When Pd13Pt2Au18 (P1) (close pair) is calculated with MACE-MPA-0 (machine-learned potential), the pair association energy (negative favors association) is 0.066 eV.